Calculated properties

DFT (r2SCAN) gives an O atom (bonded to 3 Zn; 3.07 Å from the defect) at interstitial H (charge -1; as a hydroxyl; nearest metals Zn at 2.5 Å, Zn at 2.5 Å, Zn at 2.7 Å, In at 2.9 Å and Zn at 3.1 Å) in amorphous In-Zn oxide (In:Zn = 1:2) (remark: not checked against measurements; a learned potential made the glass; it may ionize in a larger cell; metals trap two of the electrons, and in HSE06 such forms are almost never as stable as charge +1; includes a lasting rearrangement of the glass; without the cell's charged background, about 0.2 eV higher per unit of positive charge; with the core hole its sign may differ) an initial-state O 1s binding-energy shift (relative to its element's mean in the defect-free film) of -0.31 eV and an initial-state O 1s binding-energy shift (relative to the same atom without the defect) of -0.02 eV.
PBE0-D3(BJ)//ωB97X-D3(BJ) predicts that the gas-phase dissociation Ta(O)H(OiPr)2 → TaH(OiPr)2 + O (remark: not checked against measurements; a ground state's spin is unsure) has a bond dissociation energy at 0 K of 8.23 eV.
B2GP-PLYP-D3(BJ)//ωB97X-D3(BJ) gives the gas-phase electron-impact dissociative ionization e + WOCl<sub>3</sub> → WOCl<sub>2</sub>⁺ + Cl + 2e (remark: not checked against measurements) a thermochemical threshold energy at 0 K of 12.43 eV.
DFT (r2SCAN) predicts that the B–S complex (B<sub>Si</sub>–S<sub>O</sub>) in alpha-quartz silicon(IV) oxide (space group P3<sub>2</sub>21) (charge -1, C1 symmetry, local vibrational mode: the highest of 2, in a phonon gap) (remark: its lab check passed, but had no case like this) has an isotope shift of the harmonic wavenumber (¹⁰B in place of ¹¹B at the defect's B) of 20.5 cm-1.
PBEsol ΔSCF on r2SCAN+rVV10 geometries gives a Br atom (bonded to Si of the surface) of reacted SiBr4 (split into Br3Si (on Si) and Br (on Si)) on clean Si(100)-p(2×2) surface with asymmetric dimers (at a coverage of 0.85/nm²) (remark: not checked against measurements; other products may be lower) a core-level Br 3d5/2 binding-energy shift (relative to Br bonded to Si in gaseous SiBr4) of -2.40 eV.
PBEsol on r2SCAN geometries gives vacancy-mediated Ru diffusion in tetragonal moly disilicide (MoSi<sub>2</sub>) (space group I4/mmm) (substitutional on the Mo site, paired with a Mo vacancy, chemical potentials limited by the elemental phases or spontaneous vacancy formation, competing compounds neglected) (remark: the same calculation in r2SCAN missed its lab check; may not be converged with the cell's size; an upper bound; diffusion in real samples may be far faster) an activation energy of diffusion with equilibrium vacancies (Mo-rich) of 9.85 eV and an activation energy of diffusion with equilibrium vacancies (Si-rich) of 8.04 eV.
r2SCAN on r2SCAN+rVV10 geometries gives a C atom (in CH3; bonded to 3 H, and to In of the surface) of reacted ZnMe2 (split into CH3Zn (on O) and CH3 (on In)) on bare a-InGaZnO<sub>4</sub> (at a coverage of 0.86/nm²) (remark: one small patch, and a learned potential made the glass; other products may be lower) a Bader charge of C (ground state) of -0.39 e, a Bader charge of C (with the core hole, counting its charge) of -1.22 e and an adsorbate's gain of Bader electrons with the core hole (which overstates the charge transfer) of 0.43.
DFT (r2SCAN) predicts that a B atom occupying a Ga lattice site (B<sub>Ga</sub>) in wurtzite gallium mononitride (space group P6<sub>3</sub>mc) (total magnetic moment 1 μB for q = +1 and 0 μB for q = 0) (remark: one charge would lose its carrier to a band; this method missed its lab check) has a transition level above valence band (+1/0) of -0.40 eV and a transition level below conduction band (+1/0) of 2.77 eV.
transition-state theory on r2SCAN+rVV10 with PBEsol's prefactor gives a single Rh adatom at a B step (with a triangular microfacet) of Ru(0001) (remark: this method missed its lab check on barriers; the program warned about an electronic state; the slab's magnetism may be an artefact) a rate per path of descending the step by a hop (25 °C) of 9600 s⁻¹, a rate per path of descending the step by a hop (100 °C) of 450000 s⁻¹, a rate per path of descending the step by a hop (250 °C) of 3.5e+07 s⁻¹ and a rate per path of descending the step by a hop (400 °C) of 4e+08 s⁻¹.
hybrid DFT (HSE06) gives regular O site near the interface between amorphous InGa<sub>3</sub>Zn<sub>2</sub>O<sub>8</sub> and amorphous Al<sub>2</sub>O<sub>3</sub> on top of it (5.2 Å into the amorphous Al2O3 from interface 1, total charge +1, reaction: O-H → H on another O, sought towards the channel's middle) (remark: one path at one site in one model; not checked against measurements) a reverse barrier of 1.07 eV.
RPBE//rev-vdW-DF2 predicts that surface decomposition of SiClF* to SiCl* + F* on the Si termination of tetragonal-phase WSi<sub>2</sub>(112) (remark: not checked against measurements) has a reaction energy (each species adsorbed separately) of -0.30 eV.
hybrid DFT (HSE06) predicts that an interstitial P atom (P<sub>i</sub>) in c-boron monoarsenide (remark: a lower state may be missing; not converged with the cell's size; a charge may not be stable; this method missed its lab check) has a transition level above valence band (0/-1) of 0.80 eV and a transition level below conduction band (0/-1) of 1.03 eV.
ωB97M-V//ωB97X-D3(BJ) gives the dissociation of an isolated WHF<sub>2</sub> molecule into WF<sub>2</sub> and H⁻ upon capture of a free electron (remark: not checked against measurements; a ground state's spin is unsure) a thermochemical threshold energy at 0 K of 1.64 eV.
PBEsol on HSE06 geometries predicts that an O vacancy (charge 0; 0.5 Å into the monoclinic HfO2 from the interface; nearest its centre are Si at 1.7 Å, Hf at 2.1 Å and O at 2.4 Å) in a stack of m-HfO<sub>2</sub>(001) on a-SiO<sub>2</sub> (remark: atoms' shifts narrowly missed their lab check; one small model of the interface) has an initial-state Si 2p binding-energy shift caused by the defect (one atom 1.7 Å from the defect's centre) of -1.12 eV, an initial-state Hf 4f binding-energy shift caused by the defect (one atom 2.1 Å from the defect's centre) of -0.14 eV, an initial-state O 1s binding-energy shift caused by the defect (one atom 2.4 Å from the defect's centre) of 0.11 eV, an initial-state Hf 4f binding-energy shift caused by the defect (one atom 2.6 Å from the defect's centre) of -0.07 eV, an initial-state O 1s binding-energy shift caused by the defect (one atom 2.6 Å from the defect's centre) of -0.31 eV and an initial-state O 1s binding-energy shift caused by the defect (one atom 2.7 Å from the defect's centre, the lower in value of 2 sorts there) of -0.45 eV.
r2SCAN on HSE06 geometries predicts that a Nb atom occupying a Hf lattice site (Nb<sub>Hf</sub>) in m-hafnium(IV) oxide (charge -1, spin 1, about C1 symmetry, nucleus: Nb with 7 O at 2.11 to 2.28 Å, part of the defect and with the most spin) has a net spin on the atom (in its Voronoi cell) of 1.433 electrons.
scalar-relativistic r2SCAN predicts that the Ti + Nb system (two neutral atoms in free space) (lowest state found, positive when the dipole vector (− to +) points toward Nb) has a dipole moment (1.2 Å apart) of 0.20 D, a dipole moment (1.3 Å apart) of -0.20 D, a dipole moment (1.4 Å apart) of -0.51 D, a dipole moment (1.5 Å apart) of -0.72 D, a dipole moment (1.6 Å apart) of -0.77 D and a dipole moment (1.8 Å apart) of -0.69 D.